{"formula": "rhombohedral Ti₂Pt₂GeSi", "sg": "R3m", "case": "neutral Ge vacancy (site 2 of 2), 48-atom supercell, elemental reference states", "xc": "vdW-DF-cx", "remark": "doubtful: it includes the strain energy of another functional's geometry", "E_f [eV]": 4.16}
{"formula": "CsRbMnI6", "sg": "F-43m", "xc": "PBEsol", "calculated bandgap [eV]": 0.00}
{"formula": "monoclinic CuZnGaSe₃", "sg": "Cm", "case": "substitutional Cd impurity at the Zn site, 1 out of 6", "xc": "HSE06", "remark": "doubtful: it includes the strain energy of another functional's geometry", "substitution energy E_sub [eV]": 0.35}
{"formula": "hexagonal ScZrIn(101̄0)", "sg": "P6₃/mmc", "case": "8.6 Å thick", "xc": "vdW-DF2", "work function Φ [eV]": 3.90}
{"formula": "rhombohedral PtAg(101̄1)", "sg": "R3̄m", "case": "4.8 Å thick", "xc": "PBEsol", "work function Φ [eV]": 5.14}
{"formula": "trigonal MgLaNi₂Si₂", "sg": "P3̄m1", "xc": "MS-B86bl", "calculated bandgap [eV]": 0.00}
{"formula": "Ga2NAs", "sg": "R3m", "case": "neutral As vacancy, 28-atom cell, from the pure elements", "xc": "r2SCAN", "E_f [eV]": 0.55}
{"formula": "monoclinic Sc₆Sb₅Se(010)", "sg": "C2/m", "case": "18.3 Å thick", "xc": "SOGGA", "remark": "doubtful: it includes the strain energy of another functional's geometry", "γ_surf [J/m^2]": 1.22}
{"formula": "tetragonal Mg₂TiAu₃(110)", "sg": "P4/mmm", "case": "8.9 Å thick", "xc": "mBEEF", "work function Φ [eV]": 4.19}
{"formula": "tetragonal Ta₂Ru₃Co₃", "sg": "P4mm", "case": "neutral Co vacancy (next to 6 Co, 2 Ru and 4 Ta), 32-atom supercell, elemental reference states", "xc": "AM05", "remark": "doubtful: it includes the strain energy of another functional's geometry", "E_f [eV]": 2.48}
{"formula": "hexagonal VMoN₂", "sg": "P6̄m2", "case": "substitutional Sb impurity at the vanadium site, 1 out of 9", "xc": "PBEsol", "substitution energy E_sub [eV]": 6.90}
{"formula": "monoclinic Y₄CNSe₂", "sg": "P2/m", "case": "substitutional S impurity at the N site, 1 out of 4", "xc": "r²SCAN+SOC", "near-Fermi-level density of states (DOS, window half-width ≈ 0.4 eV) [states/eV per atom]": 0.269}
{"formula": "cubic HfIrSn", "sg": "F4̄3m", "xc": "r2SCAN", "volume per atom [Å3/atom]": 21.2}
{"formula": "LaSc2Ni", "sg": "P4/mmm", "xc": "SevenNet-l3i5 (machine-learned potential)", "elastic stiffness c11 [GPa]": 86.85, "elastic stiffness c12 [GPa]": 33.50, "elastic stiffness c13 [GPa]": 36.56, "elastic stiffness c33 [GPa]": 82.49, "elastic stiffness c44 [GPa]": -47.61}
{"formula": "tetragonal TiPd₂Sb", "sg": "P4/mmm", "case": "substitutional As impurity at the Sb site, 1 out of 8", "xc": "r2SCAN", "substitution energy E_sub [eV]": -0.05}
{"formula": "triclinic Y₆Bi₂Sb₃Te", "sg": "P1̄", "case": "substitutional W impurity at the Sb site (site 1 of 2), 1 out of 9", "xc": "HSE06", "substitution energy E_sub [eV]": 7.55}
{"formula": "K2VFCl4", "sg": "P4/mmm", "case": "neutral F vacancy, 32-atom cell", "xc": "r²SCAN+rVV10", "near-Fermi-level density of states (DOS, window half-width ≈ 0.4 eV) [states/eV per atom]": 0.292, "spin polarization near the Fermi level [%]": 100, "M_tot per cell [Bohr magnetons]": 9, "largest local spin magnetic moment μ_spin [Bohr magnetons]": 1.804}
{"formula": "Fe3S", "sg": "I-4", "case": "(100) surface, 8.9 Å film", "xc": "HSE06", "near-Fermi-level density of states (DOS, window half-width ≈ 0.2 eV) [states/eV per atom]": 0.203, "spin polarization near the Fermi level [%]": -68.96, "largest local spin magnetic moment μ_spin [Bohr magnetons]": 3.073}
{"formula": "CdZnGeO4", "sg": "Imma", "case": "Hg substituting for Zn, 1 in 4", "xc": "PET-MAD-S 1.6+D3(BJ) (machine-learned potential)", "substitution energy E_sub [eV]": 3.19}
{"formula": "hexagonal Ti₄SnC₂P(112̄0)", "sg": "P6̄m2", "case": "6.3 Å thick", "xc": "PBEsol", "work function Φ [eV]": 3.74}
{"formula": "tetragonal Ga₂GeTe", "sg": "I4̄2d", "xc": "PBEsol", "calculated bandgap [eV]": 0.24}
{"formula": "trigonal BaAuP", "sg": "P3̄m1", "case": "neutral P vacancy, periodic cell with 54 atoms", "xc": "PBEsol", "near-Fermi-level density of states (DOS, window half-width ≈ 0.4 eV) [states/eV per atom]": 0.269}
{"formula": "tetragonal YZrGe(100)", "sg": "P4/nmm", "case": "8.3 Å thick", "xc": "HSE06", "calculated bandgap [eV]": 0.00}
{"formula": "orthorhombic RuWO₅", "sg": "Amm2", "xc": "PBEsol+DMFT", "maximum dynamically screened moment of a d shell in the paramagnetic state [Bohr magnetons]": 0.215, "largest instantaneous d-shell moment m_inst [Bohr magnetons]": 1.542, "quasiparticle mass enhancement": 1.201}
{"formula": "Sr2CuO2ClBr", "sg": "I4mm", "case": "(100) surface, 3.9 Å film", "xc": "r2SCAN", "remark": "doubtful", "work function Φ [eV]": 5.06}
{"formula": "hexagonal LaCo₃Ga₂", "sg": "P6/mmm", "xc": "r2SCAN", "near-Fermi-level density of states (DOS, window half-width ≈ 0.4 eV) [states/eV per atom]": 0.702, "spin polarization near the Fermi level [%]": -39.76, "largest local spin magnetic moment μ_spin [Bohr magnetons]": 1.725}
{"formula": "Rh3Cu", "sg": "I4/mmm", "case": "Ag substituting for Cu, 1 in 8", "xc": "BEEF-vdW", "near-Fermi-level density of states (DOS, window half-width ≈ 0.4 eV) [states/eV per atom]": 1.248}
{"formula": "orthorhombic Ba₂SrTi₂O₇", "sg": "Cmmm", "xc": "rigid-ion Morse (force field)", "G_Hill [GPa]": 57.40, "Young's modulus (Voigt–Reuss–Hill average) [GPa]": 149.4, "frequency of the highest optical mode at Γ in the computed cell [cm⁻¹]": 779.9, "E_mix (ref. Sr₃Ti₂O₇ and Ba₃Ti₂O₇, both I4/mmm) [meV/atom]": 5.219, "Voigt-Reuss-Hill Poisson ratio ν_VRH": 0.301, "polycrystalline longitudinal sound velocity [km s⁻¹]": 5.964}
{"formula": "Sc3Hf9Al22Ga2", "sg": "P1", "case": "close pair", "xc": "SevenNet-l3i5 (machine-learned potential)", "remark": "doubtful: the cells may differ in a second way, such as a distortion that only some of them made, so their differences needn't come from the stated change", "E_int of the pair (< 0 for attraction) [eV]": -0.034}
{"formula": "MoW7N8", "sg": "Imm2", "xc": "BEEF-vdW", "calculated bandgap [eV]": 0.00}
{"formula": "tetragonal MnPd₄(001)", "sg": "I4/m", "case": "7.8 Å thick", "xc": "vdW-DF-C09", "remark": "not the ground state; doubtful", "work function Φ [eV]": 4.92}
{"formula": "orthorhombic Co₇Ni₅", "sg": "Pmm2", "xc": "r2SCAN", "lattice parameter a [Å]": 2.460, "cell parameter along the b axis [Å]": 7.410, "unit-cell edge length c [Å]": 6.989}